Simulation summary

An O atom (neighbours Zn at 1.96 Å (which has 4 O), Zn at 2.09 Å (4 O), In at 2.11 Å (5 O), In at 2.30 Å (5 O)) in low-density a-InGaZnO4 (ρ = 5.53 g/cm³) (defect-free, quenched sample 7) was studied in r2SCAN meta-GGA (remark: not checked against measurements; a learned potential made the glass), where its O 1s XPS binding energy shift (initial-state approximation) referenced to the mean of all O sites in the defect-free film equals 0.51 eV.